Computed values

Within optB86b-vdW, Ti3TaCo12 in R-3m ((0001) in-plane biaxial strain of +1.2%) is found to have a density of states within about 0.4 eV of the Fermi level of 1.220 states/eV per atom.
Within r2SCAN, GaB5N3Sb3 in P3m1 (pressurized to 4.5 GPa) is found to have a density of states within about 0.4 eV of the Fermi level of 0.207 states/eV per atom.